First-principles data

compound & system & functional & remark & initial-state chemical shift of the W 4f binding energy with respect to the defect-free host, averaged over 2 atoms located 2.4 Å from the center of the defect [eV] & initial-state Se 3d core-level binding energy shift relative to the pristine crystal for an atom 2.5 Å from the defect center [eV] & initial-state chemical shift of the Se 3d binding energy with respect to the defect-free host, averaged over 2 atoms located 2.8 Å from the center of the defect [eV] & initial-state chemical shift of the Se 3d binding energy with respect to the defect-free host, averaged over 2 atoms located 3.3 Å from the center of the defect [eV] & initial-state chemical shift of the W 4f binding energy with respect to the defect-free host, averaged over 2 atoms located 3.5 Å from the center of the defect [eV] & initial-state chemical shift of the Se 3d binding energy with respect to the defect-free host, averaged over 2 atoms located 3.5 Å from the center of the defect [eV] \\
\hline
2H-WSe₂ & N_Se–Nb_W complex, 2H polytype, experimental lattice constants, charge state 0 & r2SCAN meta-GGA & such values missed their lab check, which had only other elements & 0.01 & -0.38 & -0.25 & -0.28 & -0.08 & -0.08 \\